{"formula": "splitting of surface-bound SiH into adsorbed hydrogen and silicon atoms on Ru(0001)", "xc": "harmonic transition-state theory on optB88-vdW//rev-vdW-DF2", "remark": "the same calculation in rev-vdW-DF2 missed its lab check on barriers", "log10 k_fwd (s⁻¹) at 200 °C": 12.0, "log10 k_fwd (s⁻¹) at 300 °C": 12.2, "log10 k_fwd (s⁻¹) at 400 °C": 12.4, "log10 of the reverse rate coefficient in s⁻¹ per surface site at 300 °C, for unit coverages of the reacting species": 10.7}
{"formula": "the reaction BF* + H* → HF* + B* on Mo(111)", "xc": "harmonic transition-state theory on r2SCAN+rVV10//rev-vdW-DF2", "remark": "the same calculation in rev-vdW-DF2 missed its lab check on barriers; only an estimate, as no saddle converged", "200 °C forward rate constant per site at unit coverages, log10(k/s⁻¹)": -5.6, "300 °C forward rate constant per site at unit coverages, log10(k/s⁻¹)": -2.4, "400 °C forward rate constant per site at unit coverages, log10(k/s⁻¹)": -0.2, "log10 of the reverse rate coefficient in s⁻¹ per surface site at 300 °C, for unit coverages of the reacting species": 10.0}